Computed values

| Compound | Space group | System | Method | Energy of substitution [eV] |
|---|---|---|---|---|
| W | Im-3m | Y substituting for W, 1 in 32 | PET-OMAD-S (machine-learned potential) | 2.08 |